DFT results

* Nb$_2$V [I4/mmm, no. 139]: r²SCAN density 7.958 g/cm^3, mean nearest-neighbor separation 2.739 angstrom, lattice parameter a 3.191 angstrom, unit cell dimension c 9.704 angstrom, average nearest-neighbor distance at the 14-coordinate Nb site 2.967 angstrom
* In2LuAlSe5S [P1]: r²SCAN density 5.905 g/cm^3, mean nearest-neighbor separation 2.561 angstrom, lattice parameter a 6.735 angstrom, b 6.771 angstrom, unit cell dimension c 7.208 angstrom, S–neighbour distance averaged over the 4 closest atoms 2.638 angstrom
* Ag$_2$Ti$_3$In [P4/mmm, no. 123]: r²SCAN density 7.367 g/cm^3, mean nearest-neighbor separation 2.898 angstrom, Ti–neighbour distance averaged over the 8 closest atoms 2.902 angstrom
* Fe2Rh6AlGa3 [I4mm]: r²SCAN density 9.964 g/cm^3, mean nearest-neighbor separation 2.583 angstrom, lattice parameter a 4.235 angstrom, unit cell dimension c 17.94 angstrom, Al–neighbour distance averaged over the 8 closest atoms 2.587 angstrom, Ga–neighbour distance averaged over the 8 closest atoms 2.589 angstrom
* B$_5$N$_3$As$_2$ [Imm2, no. 44]: r²SCAN density 4.689 g/cm^3, mean nearest-neighbor separation 1.648 angstrom, lattice parameter a 2.926 angstrom, b 14.78 angstrom, unit cell dimension c 4.028 angstrom, average nearest-neighbor distance at the 4-coordinate As site 1.994 angstrom
* BAs [R-3m]: r²SCAN density 5.130 g/cm^3, mean nearest-neighbor separation 1.913 angstrom, lattice parameter a 3.397 angstrom, unit cell dimension c 16.66 angstrom, average nearest-neighbor distance at the 4-coordinate As site 2.167 angstrom [measured: BAs (F-43m): density 5.22 g/cm³]
* chalcopyrite zinc tin nitride: r²SCAN density 6.513 g/cm^3, mean nearest-neighbor separation 2.059 angstrom, lattice parameter a 4.751 angstrom, unit cell dimension c 9.584 angstrom, average nearest-neighbor distance at the 4-coordinate Sn site 2.072 angstrom
* LuTi2TaO8 [I-4m2]: r²SCAN density 6.586 g/cm^3, mean nearest-neighbor separation 1.854 angstrom, lattice parameter a 6.804 angstrom, unit cell dimension c 6.315 angstrom, average nearest-neighbor distance at the 8-coordinate Lu site 2.324 angstrom
* AlCs$_2$Cl$_5$ [P4/mmm, no. 123]: HSE06 density 2.832 g/cm^3, mean nearest-neighbor separation 2.650 angstrom, lattice parameter a 7.466 angstrom, unit cell dimension c 4.944 angstrom, average Cl-site bond length (first coordination sphere) 2.352 angstrom
* Sn$_2$Ir$_3$Ti$_3$Li$_3$Si [Imm2, no. 44]: r²SCAN density 9.470 g/cm^3, mean nearest-neighbor separation 2.590 angstrom, lattice parameter a 4.349 angstrom, b 13.10 angstrom, unit cell dimension c 6.198 angstrom, Sn–neighbour distance averaged over the 8 closest atoms 2.725 angstrom
* elemental fluorine [I4/m, no. 87]: HSE06+D3 density 1.798 g/cm^3 [measured: F2 (solid): density 1.9 g/cm³]
* GaLiSeS [I2$_1$2$_1$2$_1$, no. 24]: r²SCAN density 3.611 g/cm^3, mean nearest-neighbor separation 2.360 angstrom, lattice parameter a 5.657 angstrom, b 5.787 angstrom, unit cell dimension c 10.54 angstrom, S–neighbour distance averaged over the 4 closest atoms 2.372 angstrom
* GaPt$_7$ [Fm$\bar{3}$m, no. 225]: r²SCAN density 19.69 g/cm^3, mean nearest-neighbor separation 2.776 angstrom, lattice parameter a 7.853 angstrom, average nearest-neighbor distance at the 12-coordinate Pt site 2.776 angstrom
* ZnAl$_3$P$_2$ [C2/m, no. 12]: PBEsol density 3.516 g/cm^3, mean nearest-neighbor separation 2.511 angstrom, lattice parameter a 22.42 angstrom, b 3.249 angstrom, unit cell dimension c 5.575 angstrom, lattice parameter β (conventional cell) 104.3 deg
* W$_2$RuN$_3$ [Cm, no. 8]: r²SCAN density 13.27 g/cm^3, mean nearest-neighbor separation 2.053 angstrom, lattice parameter a 7.225 angstrom, b 2.824 angstrom, unit cell dimension c 6.278 angstrom, lattice parameter β (conventional cell) 93.83 deg
* Sn$_5$In$_3$Ag$_2$Au$_2$ [Fmm2, no. 42]: r²SCAN density 8.663 g/cm^3, mean nearest-neighbor separation 2.879 angstrom, lattice parameter a 9.397 angstrom, b 9.412 angstrom, unit cell dimension c 13.42 angstrom, In–neighbour distance averaged over the 4 closest atoms 2.887 angstrom